gallium mononitride, Be–Mg complex (Be_Ga–Mg_Ga), charge -1, spin 1/2, about C1 symmetry, nucleus: Ga with 4 N at 1.94 to 1.96 Å, 3.44 Å from the atom with the most spin by r2SCAN on HSE06 geometries (remark: the isotropic part lacks core polarization; in a test radical the isotropic part was over 25% off the all-electron value) => isotropic hyperfine parameter a(⁶⁹Ga) -23.4 MHz, Ga-69 dipolar hyperfine constant A_dip (A∥ = A_iso + 2A_dip) 0.56 MHz
β-gallium sesquioxide in C2/m, Fe–N complex (Fe_Ga–N_O), charge +1, spin 5/2, on the Ga site with 6 O at a mean 2.00 Å and the O site with 3 Ga at a mean 1.87 Å, about Cs symmetry, nucleus: Ga with 6 O at 1.93 to 2.07 Å, 3.07 Å from the atom with the most spin, mean of 2 alike by DD-PBE0 on HSE06 geometries (remark: the isotropic part lacks core polarization) => isotropic hyperfine parameter a(⁶⁹Ga) 3.50 MHz, Ga-69 dipolar hyperfine constant A_dip (A∥ = A_iso + 2A_dip) 0.71 MHz
gallium monophosphide, vacancy–H complex (V_Ga–H_i), charge -1, spin 1/2, about Cs symmetry, nucleus: Ga with 4 P at 2.34 to 2.39 Å, 5.83 Å from the atom with the most spin, mean of 2 alike by r2SCAN on HSE06 geometries (remark: the isotropic part lacks core polarization; in a test radical the isotropic part was over 25% off the all-electron value) => isotropic hyperfine parameter a(⁶⁹Ga) 31.6 MHz, Ga-69 dipolar hyperfine constant A_dip (A∥ = A_iso + 2A_dip) 4.79 MHz